Calculated properties

Q: What does r2SCAN on HSE06 geometries give for the nitrogen-lithium pair (N(O)–Li(Zn)) in IGZO (No. 10) (Ga/Zn order: rows, net charge: +3, spin: 1/2, site: O, neighbors: 2 Ga + 2 Zn (avg. 1.99 Å), symmetry: ~C1)?
A: The summed spin population Σρ(Ga) is 0.02 electrons, the summed spin population Σρ(In) is 0.01 electrons, the summed spin population Σρ(Li) is 0.02 electrons, the summed spin population Σρ(N) is 0.60 electrons, the summed spin population Σρ(O) is 0.34 electrons and the summed spin population Σρ(Zn) is 0.00 electrons.